Simulation summary

When the AlH<sub>3</sub>Br/W(110) adsorption system is calculated with rev-vdW-DF2, the closest Al(ads)–W(surf) contact is 2.70 angstrom, the closest H(ads)–W(surf) contact is 1.81 angstrom, the Al–Br bond length in the adsorbate is 2.27 angstrom and the longest Al-H bond length in the adsorbate is 1.84 angstrom.